Within r²SCAN+D4, a neutral Tl vacancy in CaTl2O4 (Cmcm) (42-atom cell) (remark: doubtful: the moment doesn't fit the electron count, so bands are partly filled on this k-mesh) is found to have a total magnetic moment per cell of 2.863 μB and a maximum local spin moment of 0.769 μB.
A neutral yttrium-site vacancy in K₂YSbTe₄ (#10) (32 atoms/cell) was studied in sX-LDA (remark: doubtful), where its total magnetic moment per cell equals 3 μB.
Oxygen-site chlorine (next to 4 Gd) in pyrochlore gadolinium stannate (sublattice concentration 1/28) was studied in DFT (PBEsol) (remark: doubtful), where its total magnetic moment per cell equals 55.11 μB and its maximum local spin moment equals 6.796 μB.
A neutral niobium-site vacancy in NbSeBr₃ (#13) (40 atoms/cell) was studied in rVV10, where its total magnetic moment per cell equals 1 μB and its maximum local spin moment equals 0.315 μB.
Si substituting for Sb in SrCaSb (I4/mmm) (1 in 10) was studied in WC, where its total magnetic moment per cell equals 1 μB and its maximum local spin moment equals 0.070 μB.
Within DFT (PBEsol), Br substituting for O (3-fold site) in GdNbO4 (C2/c) (1 in 16) is found to have a total magnetic moment per cell of 27 μB and a maximum local spin moment of 6.859 μB.
A neutral native ruthenium interstitial in Ba₂RuN₂ (#139) (25 atoms/cell) was studied in vdW-DF-cx (remark: doubtful: the moment doesn't fit the electron count, so bands are partly filled on this k-mesh), where its total magnetic moment per cell equals 2.832 μB and its maximum local spin moment equals 0.646 μB.
A neutral oxygen-site vacancy (site 1 of 3) in ZnCrPO₅ (#2) (32 atoms/cell) was studied in r²SCAN+rVV10, where its total magnetic moment per cell equals 0.000 μB and its maximum local spin moment equals 2.561 μB.
Within DFT (PBEsol), a neutral phosphorus-site vacancy in ThFe₄P₁₂ (#204) (34 atoms/cell) (remark: doubtful) is found to have a total magnetic moment per cell of 0.263 μB and a maximum local spin moment of 0.034 μB.
Oxygen-site nitrogen (2-fold site) in BaO₈Cl₂ (#70) (sublattice concentration 1/32) was studied in r²SCAN+D4, where its total magnetic moment per cell equals 1 μB and its maximum local spin moment equals 0.487 μB.
Within WC, vanadium-site molybdenum in VPd₃ (#221) (dopant: Mo, 25%) is found to have a total magnetic moment per cell of 5.584 μB and a maximum local spin moment of 1.556 μB.
Iridium-site manganese in Ca₂IrInN (#123) (sublattice concentration 1/6) was studied in r²SCAN+rVV10 (remark: doubtful), where its total magnetic moment per cell equals 2.711 μB.